Calculated properties

When the reaction PH3(g) → PH2* + H* (dissociative adsorption) at the two atoms of one dimer (bare Si and bare Si) on bromine-passivated (2×1) reconstruction of the silicon (001) surface, outside the reaction site (slab model with a 2.36 nm² lateral cell) is calculated with transition-state theory on rev-vdW-DF2//r²SCAN+rVV10 (remark: r2SCAN+rVV10 missed its lab check on barriers), the log10 of the number of barrier crossings per second per free site from the gas at 1 Torr, 1000 °C is 4.7, the log10 of the rate constant in s⁻¹ from the adsorbed state at 400 °C is 8.4, the log10 of the rate constant in s⁻¹ from the adsorbed state at 600 °C is 9.4, the log10 of the rate constant in s⁻¹ from the adsorbed state at 800 °C is 10.0 and the log10 of the rate constant in s⁻¹ from the adsorbed state at 1000 °C is 10.4.